Simulation summary

| compound | space group | case | method | result | lab value |
|---|---|---|---|---|---|
| Mo2SeTe3 | Imm2 | -1% biaxial strain in the (010) plane | rev-vdW-DF2 | lattice constant a 3.450 Å; lattice constant b 28.13 Å; lattice constant c 5.965 Å; density 7.501 g/cm³; mean distance to the nearest neighbour 2.667 Å; shortest distance from Te to its first shell of neighbours 2.719 Å | - |
| rhombohedral Ga2NP | R3m | at 3 GPa | GGA-PBE | lattice constant a 3.524 Å; lattice constant c 17.53 Å; density 4.873 g/cm³; mean distance to the nearest neighbour 2.073 Å; shortest distance from P to its first shell of neighbours 2.258 Å; longest distance from P to its first shell of neighbours 2.348 Å | - |
| Co4Ga13P4 | F-43m | - | GGA-PBE | lattice constant a 11.07 Å | - |
| SrRuO3 | I4/mcm | - | GGA-PBEsol | lattice constant a 5.481 Å; lattice constant c 7.905 Å; density 6.619 g/cm³; mean distance to the nearest neighbour 2.084 Å; shortest distance from O to its first shell of neighbours 1.972 Å; longest distance from O to its first shell of neighbours 1.976 Å | SrRuO3 (orthorhombic, Pnma): density = 6.484 g/cm³ |